crystal & case & functional & remark & Mn impurity moment [Bohr magnetons] \\
\hline
Mn at the Σ9 (221)[1-10] symmetric tilt grain boundary in bcc Mo & sitting substitutionally on Mo positions, solute excess counted as 1.12 solute atoms per nm² & r²SCAN & the functionals differ on the solute's moment & 2.35 \\
substitutional Mn on the Al site at the Σ5(210)[001] symmetric tilt grain boundary of CsCl-type RuAl & number of solute atoms per unit GB area = 0.84 nm⁻² & LDA & - & 2.43 \\